AuTaSbS5 (space group P-1); r²SCAN+rVV10; mass per unit volume 5.65 g/cm³; energy relative to the most stable decomposition products 66 meV per atom; cohesive energy (E_coh) 4.32 eV/atom